Simulation summary

ScCo2BSi (I4mm)
functional: PBEsol
density of states within about 0.2 eV of the Fermi energy: 0.391 states/eV per atom
isotropic shear modulus μ (Hill approximation): 121.9 GPa
Young's modulus E in the Hill approximation: 302.5 GPa
C11: 337.2 GPa
C12: 138.6 GPa
C13: 125.4 GPa

hexagonal Ag2 Al3 Pd1 Zr3 (P-62m), constrained to the Zr3Rh2PdAl3 lattice
functional: HSE06
density of states within about 0.2 eV of the Fermi energy: 0.344 states/eV per atom

rhombohedral C2 Mo1 V2 (R-3m), constrained to the ZrV2C2 lattice
functional: AM05
density of states within about 0.2 eV of the Fermi energy: 0.880 states/eV per atom

rhombohedral Cu1 Pt1 Sr1 Zn1 (R3m), uniaxial [1-100] strain of +1.6%
functional: PBEsol
density of states within about 0.2 eV of the Fermi energy: 0.391 states/eV per atom
average vF: 6.144 10⁵ m/s
total energy per atom referenced to zero strain: 1.790 meV atom⁻¹
uniaxial stress σ (positive in tension): 1.638 GPa

cubic Al1 Co1 Ir1 Zr1 (F-43m)
functional: rev-vdW-DF2
density of states within about 0.2 eV of the Fermi energy: 0.378 states/eV per atom
average vF: 3.700 10⁵ m/s
spin polarization near the Fermi level: 62.25 %
max. atomic spin moment ms: 0.957 μB

trigonal N1 Ti1 W1 (P31m)
functional: r2SCAN
density of states within about 0.2 eV of the Fermi energy: 0.383 states/eV per atom

orthorhombic Ag1 Sb1 Se3 (Cmcm)
functional: PBEsol
density of states within about 0.2 eV of the Fermi energy: 0.211 states/eV per atom
isotropic shear modulus μ (Hill approximation): 14.16 GPa
Young's modulus E in the Hill approximation: 39.27 GPa
Hill-averaged Poisson ratio: 0.387
polycrystalline longitudinal sound velocity: 3.432 km s⁻¹
vt (polycrystal): 1.474 km s⁻¹

rhombohedral N2 Y3 (R-3m)
functional: HSE06
density of states within about 0.2 eV of the Fermi energy: 0.428 states/eV per atom

hexagonal TiAs (titanium monoarsenide) (P6_3/mmc), uniaxial [11-20] strain of +4.5%, laterally clamped
functional: LAK
density of states within about 0.2 eV of the Fermi energy: 0.517 states/eV per atom
total energy per atom referenced to zero strain: 21.79 meV atom⁻¹
uniaxial stress σ (positive in tension): 7.712 GPa

1T-palladium diselenide (P-3m1), uniaxial [0001] strain of -2%
functional: OFR2
density of states within about 0.2 eV of the Fermi energy: 0.402 states/eV per atom
average vF: 5.451 10⁵ m/s
total energy per atom referenced to zero strain: 1.457 meV atom⁻¹
uniaxial stress σ (positive in tension): -1.039 GPa

hexagonal C1 Si3 (P-6m2), +0.75% equibiaxial strain in (0001)
functional: GFN1-xTB (tight binding)
density of states within about 0.2 eV of the Fermi energy: 0.075 states/eV per atom
total energy per atom referenced to zero strain: 1.085 meV atom⁻¹
average in-plane stress (tensile positive): 1.613 GPa

In4SSe (C2/m)
functional: r2SCAN
density of states within about 0.2 eV of the Fermi energy: 0.278 states/eV per atom

Ta3MoN4 (P-6m2)
functional: HSE06
density of states within about 0.2 eV of the Fermi energy: 0.307 states/eV per atom
isotropic shear modulus μ (Hill approximation): 234.7 GPa
Young's modulus E in the Hill approximation: 582.4 GPa
C11: 673.3 GPa
C12: 230.6 GPa
C13: 175.7 GPa

tetragonal Cu1 Hf1 Zr2 (P4/mmm), +1.6% equibiaxial strain in (001)
functional: optB88-vdW
density of states within about 0.2 eV of the Fermi energy: 0.923 states/eV per atom
average vF: 2.960 10⁵ m/s
total energy per atom referenced to zero strain: 4.425 meV atom⁻¹
average in-plane stress (tensile positive): 1.828 GPa

LaCuO (P4/nmm)
functional: r2SCAN+D4
density of states within about 0.2 eV of the Fermi energy: 0.228 states/eV per atom

monoclinic ordered MnS0.75Se0.25 (Cm)
functional: LDA
remark: not the ground state
density of states within about 0.2 eV of the Fermi energy: 0.651 states/eV per atom
spin polarization near the Fermi level: -40.75 %
max. atomic spin moment ms: 4.221 μB